r2SCAN+U predicts that inverse spinel nickel manganite (P4122) has a stabilisation energy of spiral magnetic order with respect to the lowest-energy collinear order of 0.0 meV per magnetic atom, a magnitude of the spin-spiral wave vector q of 0 ° per nm, a deviation from collinearity of the nearest mutually rotated spins in the spin spiral of 0.00 degrees and a share of the cost of twisting the spins removed by exchange frustration of 15 %.

DFT (r2SCAN) gives TcMn4OsZn2C (Pmmm) a stabilisation energy of spiral magnetic order with respect to the lowest-energy collinear order of 0.0 meV per magnetic atom, a magnitude of the spin-spiral wave vector q of 0 ° per nm, a deviation from collinearity of the nearest mutually rotated spins in the spin spiral of 0.00 degrees and a share of the cost of twisting the spins removed by exchange frustration of 25 %.

DFT (r2SCAN) gives MnPt2 (I41/amd) a stabilisation energy of spiral magnetic order with respect to the lowest-energy collinear order of 0.0 meV per magnetic atom, a deviation from collinearity of the nearest mutually rotated spins in the spin spiral of 0.00 degrees and a magnitude of the spin-spiral wave vector q of 0 ° per nm.

r2SCAN+rVV10 gives Mn2Ga2Al2Te7Se (Pm) a stabilisation energy of spiral magnetic order with respect to the lowest-energy collinear order of 7.8 meV per magnetic atom, a magnitude of the spin-spiral wave vector q of 298 ° per nm, a spin-spiral period of 12 Å and a deviation from collinearity of the nearest mutually rotated spins in the spin spiral of 62 degrees.

r2SCAN+rVV10 predicts that SnReCl6 (P-31c) has a stabilisation energy of spiral magnetic order with respect to the lowest-energy collinear order of 3.1 meV per magnetic atom, a magnitude of the spin-spiral wave vector q of 358 ° per nm, a spin-spiral period of 10 Å and a deviation from collinearity of the nearest mutually rotated spins in the spin spiral of 7 degrees.

DFT (r2SCAN) gives Fe3Ga5O12 (P-3m1) a stabilisation energy of spiral magnetic order with respect to the lowest-energy collinear order of 10.3 meV per magnetic atom, a magnitude of the spin-spiral wave vector q of 759 ° per nm, a spin-spiral period of 5 Å and a deviation from collinearity of the nearest mutually rotated spins in the spin spiral of 60 degrees.

DFT (r2SCAN) gives TiNiSi-type MnNiGe a stabilisation energy of spiral magnetic order with respect to the lowest-energy collinear order of 0.0 meV per magnetic atom, a magnitude of the spin-spiral wave vector q of 0 ° per nm, a deviation from collinearity of the nearest mutually rotated spins in the spin spiral of 0.00 degrees and a share of the cost of twisting the spins removed by exchange frustration of 100 %.

DFT (r2SCAN) predicts that Ba3Gd4O9 (R32) has a stabilisation energy of spiral magnetic order with respect to the lowest-energy collinear order of 0.0 meV per magnetic atom, a deviation from collinearity of the nearest mutually rotated spins in the spin spiral of 0.00 degrees and a magnitude of the spin-spiral wave vector q of 0 ° per nm.

r2SCAN+U gives NaMnAlO3 (R3m) a stabilisation energy of spiral magnetic order with respect to the lowest-energy collinear order of 28.5 meV per magnetic atom, a magnitude of the spin-spiral wave vector q of 406 ° per nm, a spin-spiral period of 9 Å and a deviation from collinearity of the nearest mutually rotated spins in the spin spiral of 60 degrees.

r2SCAN+U predicts that Li3MnAl3O7 (P21) has a stabilisation energy of spiral magnetic order with respect to the lowest-energy collinear order of 0.0 meV per magnetic atom, a deviation from collinearity of the nearest mutually rotated spins in the spin spiral of 0.00 degrees and a magnitude of the spin-spiral wave vector q of 0 ° per nm.

r2SCAN+U predicts that Lu2CuFeO5 (Pmn21) has a stabilisation energy of spiral magnetic order with respect to the lowest-energy collinear order of 6.3 meV per magnetic atom, a spin-spiral period of 12 Å, a deviation from collinearity of the nearest mutually rotated spins in the spin spiral of 81 degrees and a magnitude of the spin-spiral wave vector q of 288 ° per nm.

r2SCAN+U gives NiPdCl4 (P2/m) a stabilisation energy of spiral magnetic order with respect to the lowest-energy collinear order of 0.5 meV per magnetic atom, a magnitude of the spin-spiral wave vector q of 129 ° per nm, a spin-spiral period of 28 Å and a deviation from collinearity of the nearest mutually rotated spins in the spin spiral of 40 degrees.